Calculated properties

Al4P2AsSb (space group Cm) | mBJ (remark: doubtful) | electron band mass 0.37 m0
LiNbO3-type LiTaO3, +1% uniaxial strain along [11-20], other dimensions held | LDA | electron band mass 0.90 m0
tetragonal perovskite BaTiO3, -1.2% biaxial strain in the (110) plane | r2SCAN | electron band mass 0.66 m0; vs experiment: unstrained BaTiO3 (P4mm): electron mass 6.5 m_e
GeSi2O6 (space group C2) | PW91 | electron band mass 0.57 m0